Relaxed structures from a DFT study of an ordered monolayer of the alcohol C12H26O (R-OH → RO* + H*, R = dodecyl, H* on a surface anion) on bare AlN(10-10)

They can include metastable forms, forms that only their symmetry keeps from distorting, and reference structures, such as a clean host or a free molecule. Many lattices were held, and may come from another functional. Learned potentials proposed many of the starting structures, and made any amorphous part.

A slab (24 Al, 24 C, 52 H, 24 N and 2 O atoms), relaxed in rev-vdW-DF2 with the first 24 atoms held:
126
Lattice="8.2133 4.3864 0 -2.3426 4.3864 0 0 0 42" pbc="T T F"
N 0.482 2.393 1
N 3.22 3.856 1
N 5.958 5.318 1
Al 1.306 0.851 1.201
Al 4.044 2.313 1.201
Al 6.782 3.775 1.201
Al -1.162 2.178 1.763
Al 1.576 3.64 1.763
N -2.057 3.853 1.84
Al 4.313 5.102 1.763
N 0.681 5.315 1.84
N 3.419 6.777 1.84
N -0.898 1.683 3.64
N 1.839 3.146 3.64
N 4.577 4.608 3.64
Al -0.01 0.019 3.68
Al 2.728 1.481 3.68
Al 5.466 2.944 3.68
Al 0.197 2.927 4.512
Al 2.935 4.389 4.512
N -0.699 4.605 4.535
Al 5.672 5.851 4.512
N 2.039 6.067 4.535
N 4.776 7.529 4.535
Al 1.366 0.742 6.345
Al 4.099 2.202 6.346
N 0.48 2.421 6.331
N 3.197 3.874 6.336
N 5.945 5.341 6.331
Al 6.843 3.662 6.352
Al -1.165 2.209 7.217
N -2.06 3.884 7.24
Al 4.292 5.124 7.22
N 3.395 6.798 7.239
Al 1.561 3.66 7.26
N 0.666 5.34 7.257
Al 2.722 1.484 9.048
N -0.878 1.678 9.022
N 4.578 4.598 9.034
Al 5.514 2.95 9.068
N 1.829 3.146 9.084
Al 8.178 4.372 9.073
Al 5.635 5.949 9.734
N -0.685 4.584 9.913
N 2.05 6.048 9.9
N 4.787 7.514 9.903
Al 0.178 2.902 10.004
Al 2.945 4.383 9.966
H -0.937 4.927 10.858
H 1.871 6.417 10.851
O 0.185 2.208 11.603
O 3.319 3.882 11.602
H 4.765 5.385 11.943
H 5.935 3.239 12.227
C 4.227 4.537 12.463
H 2.488 1.544 12.711
H 1.122 3.639 12.809
C 0.652 2.639 12.876
C 5.265 3.583 13.037
H 3.671 5.036 13.285
C 1.669 1.658 13.448
H 4.727 2.698 13.425
H 1.192 0.665 13.562
H -0.213 2.725 13.566
H 6.609 5.117 13.777
H 5.517 7.37 14.005
C 6.087 4.218 14.158
H 2.732 3.119 14.629
H 1.718 5.324 14.596
C 2.262 2.128 14.777
C 4.763 7.644 14.769
H 5.403 4.572 14.955
H 4.253 6.701 15.046
C 0.952 5.552 15.364
H 1.452 2.29 15.515
H 0.468 4.584 15.594
H 0.1 0.384 15.743
H -0.975 2.603 15.903
C 5.457 8.212 16.006
H 4.47 2.674 16.374
H 3.448 4.914 16.449
C 1.642 6.095 16.617
C 6.457 7.251 16.644
H 7.032 4.101 16.756
H 5.947 6.299 16.889
C 2.679 5.145 17.213
H 3.22 1.944 17.384
H 2.197 4.178 17.455
H -0.609 4.39 17.666
H 0.705 2.239 17.791
C -1.099 3.427 17.903
H 3.85 6.665 18.215
H 5.166 4.515 18.335
C -0.08 2.483 18.535
C 3.36 5.703 18.464
H -1.885 3.668 18.647
H -0.57 1.52 18.777
C 4.387 4.757 19.085
H 2.588 5.948 19.22
H 3.899 3.794 19.332
H 1.061 4.016 19.553
H 2.395 1.892 19.702
C 0.572 3.052 19.794
H 5.533 6.293 20.089
H 6.857 4.14 20.219
C 5.052 5.328 20.339
C 1.591 2.112 20.432
H -0.217 3.295 20.533
H 1.108 1.139 20.645
C 6.085 4.397 20.971
H 4.272 5.567 21.088
H 5.6 3.44 21.242
H 2.698 3.631 21.498
H 1.694 5.862 21.644
C 2.21 2.663 21.716
H 7.247 5.945 21.932
H -1.977 3.787 22.097
C 6.764 4.99 22.207
C 0.878 6.096 22.349
H 1.405 2.886 22.441
H 0.401 5.142 22.626
C 5.455 8.441 22.828
H 5.994 5.245 22.958
H 4.988 7.5 23.162
H 3.674 2.137 23.257
H 0.082 0.125 23.698

A slab (24 Al, 24 C, 52 H, 24 N and 2 O atoms), relaxed in rev-vdW-DF2 with the first 24 atoms held:
126
Lattice="-7.8182 1.4622 0 -0.3952 -5.8486 0 0 0 42" pbc="T T F"
N -2.651 -4.917 1
N -7.731 -1.993 1
N -4.993 -0.531 1
Al -6.907 -3.536 1.201
Al -4.17 -2.074 1.201
Al -1.432 -0.612 1.201
Al -1.557 -3.671 1.763
N -5.19 -3.458 1.84
N -2.452 -1.996 1.84
Al -6.638 -0.746 1.763
Al -3.9 0.716 1.763
N -7.532 0.928 1.84
N -1.293 -4.165 3.64
N -6.374 -1.241 3.64
N -3.636 0.221 3.64
Al -0.405 -5.829 3.68
Al -5.485 -2.905 3.68
Al -2.747 -1.443 3.68
Al -2.936 -4.384 4.512
N -6.57 -4.168 4.535
Al -0.198 -2.921 4.512
N -3.832 -2.706 4.535
N -1.094 -1.244 4.535
Al -5.279 0.003 4.512
N -2.668 -4.889 6.328
Al -6.848 -3.65 6.346
N -7.734 -1.97 6.332
Al -1.372 -0.716 6.341
N -5.012 -0.512 6.339
Al -4.111 -2.187 6.351
Al -4.32 -5.11 7.227
Al -1.566 -3.632 7.203
N -5.214 -3.432 7.246
N -2.455 -1.958 7.238
N -7.545 0.942 7.245
Al -6.645 -0.736 7.269
Al -0.401 -5.833 9.029
N -1.286 -4.173 9.003
N -3.625 0.207 9.042
Al -5.445 -2.888 9.08
Al -2.77 -1.475 9.067
N -6.375 -1.235 9.102
Al -2.987 -4.268 9.709
N -6.562 -4.19 9.869
N -3.82 -2.713 9.896
N -1.076 -1.261 9.907
Al -0.212 -2.959 9.983
Al -5.243 -0.005 10.01
H -6.713 -3.911 10.85
H -1.236 -1.004 10.894
O -0.342 -3.612 11.589
O -4.951 -0.108 11.721
H -2.853 -0.101 11.804
H -6.206 -2.324 12.295
C -3.762 -0.178 12.468
H -3.741 -2.318 12.58
C -7.251 -2.309 12.668
H -7.524 -4.456 12.777
H -4.09 -5.149 13.146
C -3.676 -1.465 13.28
H -7.313 -1.433 13.345
C -7.522 -3.583 13.46
H -1.525 -1.679 13.539
H -0.709 -4.993 13.918
H -4.579 -1.499 13.917
H -5.458 -3.814 14.02
C -2.436 -1.593 14.164
C -6.443 -3.789 14.521
H -2.628 -3.723 14.47
H -6.278 -0.08 14.68
H -2.311 -0.677 14.776
C -2.542 -2.809 15.09
H -6.415 -2.91 15.196
C -6.208 0.794 15.357
H -0.432 -3.069 15.523
H -3.489 -2.74 15.66
H -4.103 0.508 15.765
H -7.164 0.829 15.914
C -1.385 -2.974 16.075
C -5.051 0.588 16.333
H -1.679 -5.095 16.386
H -5.325 -1.541 16.599
H -1.29 -2.055 16.687
H -5.339 -4.358 16.968
C -1.566 -4.179 17.001
C -5.214 -0.637 17.229
H -7.286 -3.033 17.441
H -2.518 -4.072 17.557
H -3.11 -0.96 17.627
H -6.158 -0.551 17.801
C -0.42 -4.379 17.993
C -4.051 -0.84 18.198
H -0.349 -0.647 18.308
H -4.37 -2.954 18.522
H -0.301 -3.462 18.604
H -3.919 0.078 18.806
C -0.62 -5.579 18.919
C -4.243 -2.036 19.128
H -6.34 -4.441 19.346
H -1.568 -5.459 19.478
H -2.146 -2.373 19.551
H -5.19 -1.914 19.689
C -7.288 -4.322 19.906
C -3.091 -2.236 20.111
H -7.205 -0.591 20.228
H -3.439 -4.341 20.461
H -7.164 -3.405 20.515
H -2.957 -1.311 20.707
C -7.088 0.329 20.836
C -3.303 -3.417 21.057
H -4.992 0.023 21.266
H -0.219 -1.017 21.392
H -1.215 -3.776 21.492
H -4.249 -3.275 21.614
C -5.939 0.135 21.826
C -2.159 -3.624 22.049
H -6.243 -1.999 22.165
H -2.137 0.108 22.427
H -5.824 1.053 22.433
H -2.017 -2.699 22.639
C -6.136 -1.069 22.748
C -2.4 -4.802 22.992
H -5.283 -1.201 23.432
H -7.047 -0.958 23.359
H -3.313 -4.648 23.592
H -1.558 -4.947 23.688

A slab (24 Al, 24 C, 52 H, 24 N and 2 O atoms), relaxed in rev-vdW-DF2 with the first 24 atoms held:
126
Lattice="8.2133 4.3864 0 -2.3426 4.3864 0 0 0 42" pbc="T T F"
N 0.482 2.393 1
N 3.22 3.856 1
N 5.958 5.318 1
Al 1.306 0.851 1.201
Al 4.044 2.313 1.201
Al 6.782 3.775 1.201
Al -1.162 2.178 1.763
Al 1.576 3.64 1.763
N -2.057 3.853 1.84
Al 4.313 5.102 1.763
N 0.681 5.315 1.84
N 3.419 6.777 1.84
N -0.898 1.683 3.64
N 1.839 3.146 3.64
N 4.577 4.608 3.64
Al -0.01 0.019 3.68
Al 2.728 1.481 3.68
Al 5.466 2.944 3.68
Al 0.197 2.927 4.512
Al 2.935 4.389 4.512
N -0.699 4.605 4.535
Al 5.672 5.851 4.512
N 2.039 6.067 4.535
N 4.776 7.529 4.535
Al 4.094 2.203 6.337
Al 6.854 3.667 6.348
N 3.184 3.864 6.307
N 5.973 5.35 6.314
Al 1.358 0.737 6.362
N 0.465 2.42 6.371
Al 4.301 5.127 7.136
N 3.402 6.786 7.197
Al 1.571 3.666 7.265
N -2.066 3.886 7.279
N 0.669 5.345 7.274
Al 7.028 6.58 7.297
N 4.585 4.564 8.857
Al 5.529 2.954 9.009
Al 2.719 1.49 9.06
N 1.874 3.179 9.121
Al 5.802 8.734 9.123
N 7.278 6.049 9.157
Al 3.056 4.462 9.899
N -0.698 4.595 9.935
Al 5.498 5.823 9.897
N 2.049 6.062 9.909
N 4.756 7.48 9.928
Al 0.206 2.927 10.009
H -0.874 4.969 10.885
H 1.989 6.413 10.877
O 4.278 4.796 11.281
O 0.676 2.532 11.66
H -1.135 3.05 12.586
C 4.192 5.093 12.684
C -0.209 2.454 12.765
H 6.071 4.101 12.823
H 4.445 6.162 12.825
H -0.532 1.399 12.914
H 3.151 4.948 13.038
C 5.17 4.213 13.456
H 4.748 3.195 13.571
H 2.379 2.005 13.688
H 0.815 3.989 13.859
C 0.466 2.954 14.036
C 1.631 2.083 14.501
H 1.262 1.054 14.683
H 5.929 5.82 14.679
H 5.172 8.219 14.748
H -0.293 3.01 14.84
C 5.578 4.779 14.816
C 6.688 3.961 15.476
H 4.704 4.841 15.492
H 2.687 3.637 15.571
H 1.854 5.999 15.577
H 3.975 7.328 15.697
C 2.289 2.624 15.771
C 1.059 6.132 16.339
H -0.59 1.221 16.523
H 1.51 2.759 16.549
H 0.662 5.119 16.542
H -1.391 3.61 16.641
C 7.245 4.592 16.752
H 4.413 3.33 17.414
C 6.019 8.154 17.388
H 6.426 4.733 17.485
H 3.577 5.69 17.492
C 4.011 2.319 17.62
H 5.637 7.145 17.635
C 2.768 5.842 18.235
H 1.137 1.026 18.387
H 3.205 2.465 18.367
H 0.323 3.415 18.524
H 2.367 4.834 18.456
C -1.595 4.407 18.638
C -0.482 3.574 19.27
H 3.75 7.46 19.285
H -0.054 0.185 19.385
H 5.28 5.462 19.399
H -0.869 2.566 19.514
C 3.359 6.448 19.508
C 4.468 5.608 20.138
H 2.548 6.598 20.249
H 0.501 5.216 20.278
H 2.033 3.218 20.426
H 4.082 4.596 20.365
C 0.113 4.21 20.526
C 1.225 3.382 21.167
H 5.416 7.248 21.184
H -0.694 4.375 21.268
H 6.994 5.296 21.279
H 0.839 2.375 21.418
C 5.05 6.228 21.409
C 6.185 5.41 22.025
H 5.824 4.387 22.239
H 2.205 5.03 22.16
H 4.245 6.354 22.159
H 3.742 3.013 22.358
C 1.814 4.03 22.42
H -1.087 2.665 23.112
C 2.917 3.196 23.067
H 1.003 4.204 23.152
C 6.747 6.034 23.301
H 2.535 2.213 23.388
H 7.576 5.438 23.716
H 3.341 3.698 23.952
H 5.969 6.11 24.079

A slab (16 Al, 12 C, 26 H, 16 N and 1 O atoms), relaxed in rev-vdW-DF2 with the first 16 atoms held:
71
Lattice="5.4756 2.9243 0 -2.3426 4.3864 0 0 0 42" pbc="T T F"
N 0.482 2.393 1
N 3.22 3.856 1
Al 1.306 0.851 1.201
Al 4.044 2.313 1.201
Al -1.162 2.178 1.763
Al 1.576 3.64 1.763
N -2.057 3.853 1.84
N 0.681 5.315 1.84
N -0.898 1.683 3.64
N 1.839 3.146 3.64
Al -0.01 0.019 3.68
Al 2.728 1.481 3.68
Al 0.197 2.927 4.512
Al 2.935 4.389 4.512
N -0.699 4.605 4.535
N 2.039 6.067 4.535
Al 1.364 0.74 6.345
N 0.469 2.414 6.327
N 3.209 3.88 6.339
Al 4.105 2.199 6.353
Al -1.167 2.209 7.229
Al 1.553 3.663 7.222
N -2.062 3.883 7.245
N 0.658 5.337 7.24
N 1.83 3.13 9.039
Al 2.766 1.482 9.07
N -0.881 1.677 9.059
Al 5.445 2.908 9.077
Al 2.876 4.486 9.727
N -0.685 4.581 9.903
N 2.043 6.055 9.898
Al 0.199 2.915 9.982
H -0.886 4.935 10.857
O 0.532 2.383 11.622
H 1.807 4.045 11.891
H 3.171 1.957 12.143
C 1.396 3.15 12.446
C 2.579 2.359 12.987
H 0.819 3.597 13.281
H 3.78 4.139 13.302
H 3.021 6.633 13.515
H 2.196 1.496 13.563
C 3.472 3.236 13.866
C 4.729 2.534 14.377
H 2.885 3.606 14.731
H 0.325 1.432 14.823
H 2.108 5.976 14.885
H -0.377 3.898 15.047
C 0.054 0.489 15.336
C -1.026 4.216 15.888
H 4.879 3.711 16.183
H 2.372 1.677 16.284
H -1.297 3.285 16.422
H 1.7 4.198 16.559
C -0.236 5.132 16.822
C 1.031 4.495 17.391
H 1.451 1.061 17.657
H 2.04 6.36 17.818
H 0.769 3.557 17.915
H 3.718 4.47 18.085
C 1.789 5.419 18.345
C 3.066 4.803 18.917
H -1.374 3.745 19.236
H 1.12 5.71 19.178
H 2.812 3.886 19.484
H 0.317 1.873 19.59
C 3.848 5.762 19.815
C -0.354 2.222 20.392
H 3.193 6.103 20.639
H -0.587 1.349 21.025
H 0.206 2.945 21.006

A slab (16 Al, 12 C, 26 H, 16 N and 1 O atoms), relaxed in rev-vdW-DF2 with the first 16 atoms held:
71
Lattice="-5.0804 2.9243 0 -0.3952 -5.8486 0 0 0 42" pbc="T T F"
N -4.994 -0.531 1
N -2.256 0.931 1
Al -4.17 -2.074 1.201
Al -1.432 -0.612 1.201
Al -1.557 -3.671 1.763
N -2.452 -1.996 1.84
Al -3.9 0.716 1.763
N -4.794 2.39 1.84
N -1.293 -4.165 3.64
N -3.636 0.221 3.64
Al -0.405 -5.829 3.68
Al -2.747 -1.443 3.68
Al -2.936 -4.384 4.512
Al -0.198 -2.921 4.512
N -3.832 -2.706 4.535
N -1.094 -1.244 4.535
Al -1.378 -0.714 6.344
N -5 -0.517 6.331
N -2.273 0.964 6.338
Al -4.105 -2.195 6.354
Al -1.561 -3.637 7.227
N -2.454 -1.961 7.245
Al -3.924 0.735 7.229
N -4.821 2.408 7.24
N -1.281 -4.174 9.048
Al -5.449 -2.907 9.063
Al -2.767 -1.471 9.076
N -3.637 0.211 9.057
Al -2.998 -4.259 9.717
N -3.835 -2.706 9.882
N -1.077 -1.27 9.903
Al -5.26 -0.038 10.001
H -1.211 -1.031 10.899
O -5.087 -0.334 11.705
H -2.481 -4.634 11.859
H -5.173 -2.382 12.079
C -0.412 -4.337 12.519
C -1.919 -4.308 12.781
H -2.223 -3.256 12.938
H -4.977 -1.331 13.497
H -4.114 0.86 13.505
H -1.931 -0.402 13.677
C -2.004 0.672 13.942
C -3.435 1.01 14.365
H -3.88 -3.759 14.616
H -1.714 -5.027 14.8
H -0.948 -2.569 15.079
H -3.837 -0.885 15.335
C -3.924 0.197 15.562
C -0.286 -2.406 15.952
H -0.368 -1.326 16.189
H -3.259 0.373 16.431
H -2.901 -3.056 16.67
H -0.72 -4.305 16.896
C -0.794 -3.225 17.137
C -2.231 -2.894 17.537
H -2.307 -1.814 17.775
H -5.206 -0.143 18.006
H -4.446 2.314 18.26
H -2.265 1.057 18.485
C -2.735 -3.712 18.726
C -4.171 -3.382 19.129
H -4.244 -2.304 19.379
H -2.064 -3.551 19.592
H -1.332 -1.117 19.848
H -4.207 0.565 20.063
C -4.286 1.641 20.311
C -0.646 -0.946 20.695
H -0.741 0.114 20.984
H -3.62 1.8 21.18
H -0.998 -1.558 21.541

A slab (16 Al, 12 C, 26 H, 16 N and 1 O atoms), relaxed in rev-vdW-DF2 with the first 16 atoms held:
71
Lattice="5.4756 2.9243 0 -2.3426 4.3864 0 0 0 42" pbc="T T F"
N 0.482 2.393 1
N 3.22 3.856 1
Al 1.306 0.851 1.201
Al 4.044 2.313 1.201
Al -1.162 2.178 1.763
Al 1.576 3.64 1.763
N -2.057 3.853 1.84
N 0.681 5.315 1.84
N -0.898 1.683 3.64
N 1.839 3.146 3.64
Al -0.01 0.019 3.68
Al 2.728 1.481 3.68
Al 0.197 2.927 4.512
Al 2.935 4.389 4.512
N -0.699 4.605 4.535
N 2.039 6.067 4.535
Al 4.103 2.203 6.347
N 0.468 2.417 6.338
N 3.21 3.877 6.325
Al 1.367 0.736 6.355
Al 1.571 3.671 7.219
Al 4.289 5.123 7.225
N 0.676 5.346 7.245
N 3.396 6.799 7.249
N 1.86 3.142 9.036
N 4.566 4.59 9.049
Al 0.032 0.021 9.084
Al 2.707 1.448 9.078
Al 0.149 3.025 9.715
N -0.687 4.589 9.909
N 2.047 6.052 9.917
Al 2.931 4.38 9.987
H 1.847 6.405 10.872
O 3.157 3.805 11.623
H -1.256 3.284 12.241
C 2.962 4.548 12.818
H 2.006 5.116 12.776
C -1.372 2.597 13.104
H -0.426 2.028 13.201
H 2.861 3.834 13.659
H -0.379 5.106 13.79
H 2.885 6.894 14.243
C -1.628 3.431 14.359
C -0.523 4.442 14.665
H 0.437 3.908 14.806
H 3.717 5.684 15.231
H 2.812 2.558 15.407
H 0.564 1.446 15.749
C 1.515 0.897 15.904
C 2.617 1.89 16.269
H 1.222 5.73 16.448
H -1.008 4.61 16.766
H 3.556 4.413 17.026
H 1.326 3.277 17.314
C 2.275 2.734 17.497
C 3.364 3.735 17.881
H 4.316 3.197 18.058
H 2.075 2.063 18.355
H -1.224 3.346 18.63
H 2.047 5.086 18.942
C 3.01 4.565 19.115
C -1.396 2.667 19.488
H -0.431 2.149 19.659
H 2.836 3.887 19.974
H -0.5 5.223 20.259
H 2.764 6.939 20.549
C -1.75 3.496 20.724
C -0.67 4.514 21.087
H 0.291 4.016 21.294
H 3.553 5.739 21.578
H -0.945 5.102 21.978

A slab (40 Al, 24 C, 52 H, 40 N and 2 O atoms), relaxed in rev-vdW-DF2 with the first 40 atoms held:
158
Lattice="-1.9475 10.235 0 -7.8182 1.4622 0 0 0 42" pbc="T T F"
N -2.256 0.931 1
N -7.336 3.856 1
N -4.598 5.318 1
N -1.861 6.78 1
N -6.941 9.704 1
Al -6.512 2.313 1.201
Al -3.774 3.775 1.201
Al -1.037 5.237 1.201
Al -6.117 8.161 1.201
Al -3.379 9.623 1.201
Al -1.162 2.178 1.763
N -4.794 2.39 1.84
N -2.057 3.852 1.84
Al -6.243 5.102 1.763
Al -3.505 6.564 1.763
N -7.137 6.777 1.84
N -4.399 8.239 1.84
Al -8.585 9.489 1.763
Al -5.847 10.951 1.763
N -9.48 11.163 1.84
N -0.898 1.683 3.64
N -5.979 4.608 3.64
N -3.241 6.07 3.64
N -8.321 8.994 3.64
N -5.583 10.456 3.64
Al -0.01 0.019 3.68
Al -5.09 2.944 3.68
Al -2.352 4.406 3.68
Al -7.433 7.33 3.68
Al -4.695 8.792 3.68
Al -2.541 1.465 4.512
N -6.175 1.681 4.535
N -3.437 3.143 4.535
Al -7.621 4.389 4.512
Al -4.884 5.851 4.512
N -8.517 6.067 4.535
Al -2.146 7.314 4.512
N -5.78 7.529 4.535
N -3.042 8.991 4.535
Al -7.226 10.238 4.512
N -2.267 0.959 6.341
Al -6.452 2.204 6.344
N -7.35 3.876 6.326
Al -0.981 5.13 6.347
N -4.61 5.335 6.335
N -1.873 6.81 6.341
N -6.95 9.721 6.327
Al -3.712 3.654 6.353
Al -6.055 8.044 6.353
Al -3.32 9.512 6.355
Al -1.167 2.21 7.232
N -4.812 2.405 7.239
N -2.064 3.886 7.25
Al -6.266 5.123 7.219
Al -3.528 6.597 7.213
N -7.163 6.797 7.237
N -4.414 8.267 7.242
Al -8.586 9.528 7.225
Al -5.866 10.962 7.233
N -9.486 11.199 7.243
N -5.975 4.583 9.023
N -8.301 8.993 9.05
N -0.879 1.693 9.065
Al -5.044 2.932 9.064
Al -2.374 4.353 9.082
N -3.23 6.045 9.076
Al -7.385 7.339 9.061
Al -4.692 8.767 9.12
Al -1.985 10.232 9.071
N -5.595 10.437 9.052
Al -2.595 1.546 9.747
Al -2.201 7.453 9.692
Al -4.958 5.939 9.758
N -6.17 1.659 9.88
N -3.429 3.116 9.916
N -8.508 6.062 9.888
N -5.778 7.508 9.897
N -3.041 8.997 9.902
Al -7.594 4.397 9.972
Al -7.211 10.219 10.017
H -6.314 1.907 10.871
H -8.599 6.304 10.887
H -4.609 4.609 11.427
O -7.363 4.169 11.673
O -7.126 10.024 11.739
H -4.39 10.136 11.751
H -6.024 8.351 12.297
C -5.071 4.787 12.435
H -2.252 4.972 12.358
H -5.97 2.84 12.472
C -6.313 3.894 12.561
H -5.343 5.853 12.563
C -6.225 9.391 12.626
C -4.892 10.133 12.746
H -2.07 10.093 12.86
H -3.132 0.948 13.045
H -3.827 3.26 13.276
C -4.01 4.339 13.441
C -2.669 5.067 13.381
H -3.805 8.398 13.425
H -7.626 6.547 13.506
H -6.693 3.995 13.596
H -2.808 6.15 13.572
H -6.697 9.343 13.628
C -3.942 9.454 13.734
C -2.572 10.122 13.846
H -0.761 0.96 14.088
H -5.653 1.329 14.086
H -1.53 3.404 14.15
C -1.688 4.474 14.395
H -4.426 4.43 14.462
C -8.151 6.634 14.478
H -8.301 7.719 14.649
H -9.344 9.865 14.642
H -4.419 9.421 14.733
H -5.377 6.694 14.77
C -9.495 10.931 14.903
C -6.186 1.375 15.054
H -3.44 1.477 15.284
H -6.341 2.45 15.271
H -2.164 4.491 15.395
H -7.13 4.976 15.426
C -7.277 6.061 15.596
C -5.916 6.739 15.736
H -6.062 7.817 15.946
H -2.201 9.473 15.878
H -7.069 9.94 15.932
H -3.157 6.734 15.962
C -7.244 11.013 16.145
C -3.952 1.495 16.265
H -1.182 1.569 16.405
H -4.128 2.566 16.494
H -4.922 5.041 16.641
H -7.822 6.136 16.557
C -5.043 6.126 16.833
C -3.664 6.774 16.946
H -8.697 8.275 17.147
H -4.814 10.061 17.112
H -7.77 11.047 17.118
H -3.783 7.851 17.177
C -3.024 0.902 17.325
C -1.669 1.606 17.4
H -6.684 3.177 17.54
H -1.826 2.68 17.618
H -2.633 5.057 17.756
H -5.568 6.202 17.805
C -2.767 6.128 18.002
C -1.403 6.809 18.117
H -2.504 10.178 18.217
H -3.519 0.946 18.315
C -0.724 1.013 18.445
H -1.512 7.859 18.434
C -7.199 3.203 18.514
H -7.338 4.263 18.784
H -8.571 7.766 18.85
H -3.28 6.153 18.982
H -6.527 2.75 19.261
H -1.214 1.04 19.436

A slab (40 Al, 24 C, 52 H, 40 N and 2 O atoms), relaxed in rev-vdW-DF2 with the first 40 atoms held:
158
Lattice="-13.2937 -1.4621 0 -0.3952 -5.8486 0 0 0 42" pbc="T T F"
N -5.389 -6.379 1
N -13.207 -4.917 1
N -2.651 -4.917 1
N -10.469 -3.455 1
N -7.731 -1.993 1
Al -12.383 -6.46 1.201
Al -9.645 -4.998 1.201
Al -6.907 -3.536 1.201
Al -4.17 -2.074 1.201
Al -1.432 -0.612 1.201
N -10.665 -6.383 1.84
Al -4.295 -5.133 1.763
N -7.927 -4.92 1.84
Al -12.113 -3.671 1.763
Al -1.557 -3.671 1.763
N -5.19 -3.458 1.84
Al -9.376 -2.209 1.763
N -13.008 -1.996 1.84
N -2.452 -1.996 1.84
Al -6.638 -0.747 1.763
N -4.031 -5.627 3.64
N -11.849 -4.165 3.64
N -1.293 -4.165 3.64
N -9.112 -2.703 3.64
N -6.374 -1.241 3.64
Al -10.961 -5.829 3.68
Al -0.405 -5.829 3.68
Al -8.223 -4.367 3.68
Al -5.485 -2.905 3.68
Al -2.747 -1.443 3.68
N -12.045 -7.092 4.535
Al -5.674 -5.846 4.512
N -9.308 -5.63 4.535
Al -2.936 -4.384 4.512
N -6.57 -4.168 4.535
Al -10.754 -2.921 4.512
Al -0.198 -2.921 4.512
N -3.832 -2.706 4.535
Al -8.017 -1.459 4.512
N -1.094 -1.244 4.535
N -5.406 -6.351 6.34
Al -9.587 -5.102 6.343
N -13.222 -4.892 6.342
N -2.663 -4.906 6.326
Al -6.841 -3.657 6.35
N -10.479 -3.424 6.333
Al -4.113 -2.18 6.346
N -7.736 -1.978 6.329
Al -12.325 -6.572 6.355
Al -1.369 -0.733 6.356
Al -7.055 -6.578 7.23
N -10.67 -6.344 7.239
Al -4.297 -5.104 7.228
N -7.947 -4.903 7.237
Al -1.585 -3.663 7.231
Al -12.132 -3.628 7.21
N -5.195 -3.427 7.246
Al -9.379 -2.17 7.217
N -13.023 -1.963 7.247
N -2.476 -1.983 7.239
N -4.017 -5.646 9.049
N -9.097 -2.704 9.026
Al -10.982 -5.863 9.067
Al -8.183 -4.359 9.055
N -11.83 -4.171 9.066
N -1.309 -4.193 9.052
Al -5.504 -2.937 9.076
Al -13.291 -1.466 9.135
Al -2.704 -1.456 9.067
N -6.377 -1.256 9.07
Al -5.733 -5.724 9.715
Al -10.8 -2.78 9.736
Al -0.269 -2.834 9.718
N -12.04 -7.075 9.92
N -9.291 -5.641 9.865
N -6.573 -4.168 9.904
N -3.817 -2.743 9.884
N -1.089 -1.27 9.899
Al -2.924 -4.427 10.011
Al -8.019 -1.482 9.986
H -9.41 -5.454 10.872
H -3.944 -2.529 10.884
H -9.995 -3.645 11.482
O -2.84 -4.606 11.735
O -8.07 -1.67 11.717
H -4.116 -0.855 11.783
H -7.634 -3.629 12.253
H -1.662 -0.607 12.281
H -11.485 -5.604 12.424
C -9.753 -3.28 12.519
C -8.302 -2.789 12.534
C -2.795 -5.703 12.624
H -10.45 -2.452 12.736
C -3.765 -0.523 12.79
H -5.304 -2.952 12.896
H -4.9 -5.627 13.134
H -9.179 -5.226 13.265
C -11.33 -5.124 13.413
H -2.949 -2.438 13.399
C -9.955 -4.459 13.466
H -12.127 -4.364 13.527
H -12.548 -1.579 13.535
H -2.465 -5.336 13.618
H -8.066 -2.517 13.581
C -3.727 -1.725 13.737
C -5.061 -2.464 13.861
H -5.871 -1.733 14.043
H -6.632 -4.741 14.127
H -10.619 -6.894 14.421
C -12.782 -6.942 14.519
C -11.46 -6.179 14.512
H -9.765 -4.099 14.496
H -0.325 -4.765 14.64
H -3.413 -1.367 14.736
H -4.232 -4.23 14.803
H -0.664 -1.959 14.773
C -5.06 -3.515 14.976
C -6.379 -4.278 15.101
H -7.934 -6.58 15.28
H -7.193 -3.559 15.309
H -11.321 -5.689 15.496
H -11.609 -2.861 15.496
C -12.437 -2.139 15.634
C -0.466 -1.436 15.729
H -4.831 -3.022 15.94
H -1.294 -0.712 15.852
H -5.581 -6.087 15.997
H -2.014 -3.725 16.018
C -6.394 -5.358 16.183
C -7.733 -6.094 16.255
H -8.547 -5.356 16.392
H -8.938 -2.504 16.42
H -12.235 -1.641 16.603
H -12.95 -4.617 16.762
C -0.496 -2.443 16.879
C -1.805 -3.225 16.984
H -2.644 -2.52 17.145
H -6.171 -4.9 17.167
H -6.593 -2.02 17.245
H -3.336 -5.565 17.252
C -8.752 -2.033 17.406
C -7.416 -1.29 17.368
H -10.353 -4.338 17.537
H -9.575 -1.306 17.55
H -0.311 -1.913 17.834
H -0.958 -4.968 17.935
C -1.799 -4.269 18.102
C -3.107 -5.052 18.201
H -7.243 -0.798 18.345
H -3.954 -4.382 18.422
H -7.999 -3.825 18.35
C -10.161 -3.851 18.508
C -8.826 -3.105 18.494
H -11 -3.162 18.699
H -3.066 -5.816 18.994
H -1.59 -3.767 19.065
H -10.184 -4.633 19.284
H -8.653 -2.635 19.48
